Crystal, Symmetry, Functional, Result
Mg2Ta2Sc, I4/mmm, DFT-r2SCAN, density 7.543 g/cm³; mean distance to the nearest neighbour 2.917 Å; lattice constant a 2.917 Å; lattice constant c 23.57 Å; mean distance from the Ta site to its 12 nearest neighbours 3.038 Å
MnGa₂PO₈, Cmmm, DFT-r2SCAN, density 5.349 g/cm³; mean distance to the nearest neighbour 1.766 Å; lattice constant a 6.094 Å; lattice constant b 6.371 Å; lattice constant c 5.650 Å; mean distance from the P site to its 6 nearest neighbours 1.709 Å